Computed values

CuInP2Se6 [P-31c] by r²SCAN+rVV10 → layer thickness between outermost nuclei 3.39 Å, layer strain when freed 0.0 %, layer spacing in the crystal 6.66 Å, shortest contact between layers 3.82 Å
triclinic Mn(PF6)2 [P-1, #2] by r²SCAN+U+rVV10 → layer thickness between outermost nuclei 6.64 Å, layer spacing in the crystal 7.77 Å, shortest contact between layers 2.83 Å
GaSe [P63/mmc] by r²SCAN+rVV10 → layer thickness between outermost nuclei 4.75 Å, layer strain when freed 0.0 %, layer spacing in the crystal 8.06 Å, shortest contact between layers 3.96 Å
orthorhombic CdC2H3PO3·H2O [Pmn21, #31] by r²SCAN+rVV10 → layer thickness between outermost nuclei 11.04 Å, layer spacing in the crystal 8.84 Å, shortest contact between layers 2.35 Å
SnGeS2 [P21/m] by r²SCAN+rVV10 → layer thickness between outermost nuclei 2.78 Å, layer spacing in the crystal 5.46 Å, shortest contact between layers 3.26 Å
CoSeO3·H2O [P21/c] by r²SCAN+U+rVV10 → layer thickness between outermost nuclei 3.88 Å, layer spacing in the crystal 6.39 Å, shortest contact between layers 3.03 Å
ZrTiBr4 [Cm] by r²SCAN+U+rVV10 → layer thickness between outermost nuclei 3.96 Å, layer strain when freed 0.0 %, layer spacing in the crystal 6.83 Å, shortest contact between layers 3.80 Å
rhombohedral BaLaRh [R-3m, #166] by r²SCAN+rVV10 → layer thickness between outermost nuclei 3.17 Å, layer strain when freed 0.6 %, layer spacing in the crystal 7.04 Å, shortest contact between layers 4.27 Å
UHTeBr [R3m] by r²SCAN+rVV10 → layer thickness between outermost nuclei 4.03 Å, layer strain when freed 0.0 %, layer spacing in the crystal 7.30 Å, shortest contact between layers 3.99 Å
rhombohedral Ca2LaCu2Ge2 [R-3m, #166] by r²SCAN+rVV10 → layer thickness between outermost nuclei 7.63 Å, layer strain when freed 1.0 %, layer spacing in the crystal 11.46 Å, shortest contact between layers 4.31 Å
Ca(AsF6)2 [P-4m2] by r²SCAN+rVV10 → layer thickness between outermost nuclei 7.15 Å, layer strain when freed 0.0 %, layer spacing in the crystal 7.47 Å, shortest contact between layers 2.93 Å
trigonal Nb2Se3 [P3m1, #156] by r²SCAN+rVV10 → layer thickness between outermost nuclei 6.81 Å, layer strain when freed 0.0 %, layer spacing in the crystal 9.92 Å, shortest contact between layers 3.69 Å
tetragonal HfCuBi [I4/mmm, #139] by r²SCAN+rVV10 → layer thickness between outermost nuclei 9.11 Å, layer strain when freed 0.0 %, layer spacing in the crystal 13.31 Å, shortest contact between layers 4.19 Å
monoclinic AuAlS2 [C2/c, #15] by r²SCAN+rVV10 → layer thickness between outermost nuclei 2.55 Å, layer spacing in the crystal 5.12 Å, shortest contact between layers 3.53 Å
Sn2GeF8 [C2/m] by r²SCAN+rVV10 → layer thickness between outermost nuclei 3.00 Å, layer spacing in the crystal 5.12 Å, shortest contact between layers 3.17 Å
orthorhombic NaAuBr4·2H2O [Pnma, #62] by r²SCAN+rVV10 → layer thickness between outermost nuclei 5.82 Å, layer spacing in the crystal 6.61 Å, shortest contact between layers 2.51 Å
orthorhombic La4AuO4I3 [Amm2, #38] by r²SCAN+rVV10 → layer thickness between outermost nuclei 6.25 Å, layer spacing in the crystal 8.42 Å, shortest contact between layers 3.80 Å
trigonal Mo2SbO8 [P-3m1, #164] by r²SCAN+U+rVV10 → layer thickness between outermost nuclei 6.93 Å, layer strain when freed -0.2 %, layer spacing in the crystal 5.74 Å, shortest contact between layers 3.13 Å
monoclinic Ag2ZrTe3 [P21/m, #11] by r²SCAN+rVV10 → layer thickness between outermost nuclei 3.87 Å, layer strain when freed 0.0 %, layer spacing in the crystal 6.82 Å, shortest contact between layers 3.87 Å
monoclinic ordered Zr0.5Ti0.5S2 [C2/m, #12] by r²SCAN+rVV10 → layer thickness between outermost nuclei 2.89 Å, layer strain when freed 0.0 %, layer spacing in the crystal 5.80 Å, shortest contact between layers 3.53 Å
monoclinic AuSnSe4 [C2/m, #12] by r²SCAN+rVV10 → layer thickness between outermost nuclei 3.08 Å, layer spacing in the crystal 5.30 Å, shortest contact between layers 2.98 Å
Ba2AuSi [R3m] by r²SCAN+rVV10 → layer thickness between outermost nuclei 4.18 Å, layer strain when freed 0.9 %, layer spacing in the crystal 8.81 Å, shortest contact between layers 5.19 Å
monoclinic MnTa2Se6 [C2/m, #12] by r²SCAN+rVV10 → layer thickness between outermost nuclei 3.41 Å, layer strain when freed 0.0 %, layer spacing in the crystal 6.09 Å, shortest contact between layers 3.48 Å
rhombohedral BiSb2As [R3m, #160] by r²SCAN+rVV10 → layer thickness between outermost nuclei 5.30 Å, layer strain when freed -0.5 %, layer spacing in the crystal 8.33 Å, shortest contact between layers 3.88 Å
monoclinic Si2HI [P21, #4] by r²SCAN+rVV10 → layer thickness between outermost nuclei 5.58 Å, layer spacing in the crystal 7.75 Å, shortest contact between layers 3.08 Å
triclinic LiNiCl4 [P-1, #2] by r²SCAN+U+rVV10 → layer thickness between outermost nuclei 2.67 Å, layer spacing in the crystal 5.59 Å, shortest contact between layers 3.40 Å
tetragonal SiSe2 [P-4m2, #115] by r²SCAN+rVV10 → layer thickness between outermost nuclei 2.91 Å, layer strain when freed 0.0 %, layer spacing in the crystal 5.87 Å, shortest contact between layers 3.88 Å
orthorhombic Co(H2PO2)Cl·H2O [Pbca, #61] by r²SCAN+U+rVV10 → layer thickness between outermost nuclei 5.86 Å, layer spacing in the crystal 6.43 Å, shortest contact between layers 2.49 Å
C9H9NNaO7PS [P-1] by r²SCAN+rVV10 → layer thickness between outermost nuclei 9.89 Å, layer spacing in the crystal 8.46 Å, shortest contact between layers 2.51 Å
monoclinic ZnBrF [P21/c, #14] by r²SCAN+rVV10 → layer thickness between outermost nuclei 5.17 Å, layer spacing in the crystal 7.88 Å, shortest contact between layers 3.75 Å
rhombohedral ordered Sr0.25Ca0.75Br2 [R-3m, #166] by r²SCAN+rVV10 → layer thickness between outermost nuclei 3.15 Å, layer strain when freed -0.6 %, layer spacing in the crystal 6.17 Å, shortest contact between layers 3.90 Å
monoclinic BiSb3Te6 [Cm, #8] by r²SCAN+rVV10 → layer thickness between outermost nuclei 7.45 Å, layer strain when freed -0.5 %, layer spacing in the crystal 10.37 Å, shortest contact between layers 3.85 Å